First-principles data

The Sn_Ga–Va_O pair in beta-Ga₂O₃ (on the Ga site with 4 O neighbours at a mean 1.84 Å and the O site with 3 Ga neighbours at a mean 1.91 Å, net spin 1 μB at charge +2 and 0 μB at charge +1, in a metastable form at charge +2) was studied in DFT-r2SCAN (remark: one charge is never the lowest (negative U); the pair isn't bound at some charges; such energies were too low in their lab check), where its vertical photoluminescence energy for electron capture at charge +2 equals 1.76 eV.

Within DD-r2SCAN, Pt_Zr in baddeleyite (ZrO₂) (net spin 0 μB at charge 0 and 1 μB at charge -1) (remark: one charge is never the lowest (negative U); the host also self-traps holes; such values missed their lab check) is found to have a vertical emission energy for recombination of a valence band hole with the defect in charge state -1 of 2.07 eV and a vertical optical transition energy for hole ionization at q = 0 of 5.08 eV.

Within HISS, Ga on Si's site next to interstitial Ni in diamond cubic Si (Fd-3m) (net spin 1 μB at charge 0 and 0 μB at charge -1) (remark: such values missed their lab check) is found to have a vertical photoluminescence energy for electron capture at charge 0 of 0.33 eV, a vertical excitation energy from the defect level to the CBM, initial charge state -1 of 0.59 eV, a vertical emission energy for recombination of a valence band hole with the defect in charge state -1 of 0.83 eV and a vertical optical transition energy for hole ionization at q = 0 of 1.09 eV.

Within DFT-HSE06, the Si_Hf–W_Hf pair in monoclinic HfO₂ (P2₁/c) (net spin 1 μB at charge +3 and 0 μB at charge +2) (remark: the same atoms are lower as another defect; such energies were too low in their lab check) is found to have a vertical photoluminescence energy for electron capture at charge +3 of 3.99 eV.

C_O in HfZrO₄ (Pc) (on the O site with 2 Hf + 2 Zr neighbours at a mean 2.19 Å, net spin 0 μB at charge +2 and 1 μB at charge +1, in a metastable form at charge +2) was studied in DD-r2SCAN (remark: one charge is never the lowest (negative U); the host also self-traps holes; such values missed their lab check), where its vertical emission energy for recombination of a valence band hole with the defect in charge state +1 equals 1.64 eV and its vertical optical transition energy for hole ionization at q = +2 equals 4.45 eV.